Calculated properties

When CdSbI in P2₁/m is calculated with TASK, the hole mass (harmonic mean over directions) is 0.252 m_e.

When AgAlSTe in I2₁2₁2₁ is calculated with mBJ, the theoretical band gap is 1.95 eV.

We ran HSE on the KGeF₃ (100) surface in P2₁/m (film thickness 13.5 Å) and found that its ionization potential is 5.82 eV.

We ran HSE06+D3(BJ) on a two-dimensional crystal of In₂Ga₄Te₃S₃ in Cm (2L) and found that its theoretical smallest direct gap is 1.791 eV and its hole mass (harmonic mean over directions) is 0.278 m_e.

We ran DFT-LDA on Mn₂FeCo in Pmm2 and found that its density of states within about 0.4 eV of the Fermi level is 1.202 states/eV per atom.

When the point defect Zn_Ta⁰ in TaPdZn₂ in P4/mmm (relative to the pure elements, supercell of 32 atoms) is calculated with MACE-MPA-0 (machine-learned potential), the defect formation energy is 0.24 eV.

When the (100) surface of NbW2Mo8 in C2/m (11.2 Å film) is calculated with vdW-DF2 (remark: doubtful: it includes the strain energy of another functional's geometry), the surface energy is 2.95 J/m².

When the trirutile-type NiTa₂O₆ (001) surface (film thickness 18.0 Å) is calculated with HSE, the surface energy is 2.35 J/m².

We ran r²SCAN on the point defect Rbᵢ⁰ in RbInMo₂O₈ in P3̄m1 (periodic cell with 36 atoms) and found that its net spin moment of the cell is 1 μB and its largest spin moment on one atom is 0.098 μB.

We ran r²SCAN on a neutral Zr vacancy in Zr2Ir2CoNiAl2 in P-4m2 (32-atom cell) (remark: doubtful) and found that its mean outward shift of the defect site's first shell of neighbours is -0.376 Å and its largest shift of a host atom is 1.333 Å.

We ran r²SCAN+SOC on the (101) surface of NbRu3Ge2 in P4/mmm (11.4 Å film) and found that its work function is 4.53 eV.

We ran HSE on the Cd₂HgSSe₂ (112̄0) surface in P3m1 (film thickness 10.6 Å) and found that its mean distance to the nearest neighbour is 2.565 Å, its distance between the film's outermost nuclei is 9.171 Å and its shortest distance between two atoms is 2.462 Å.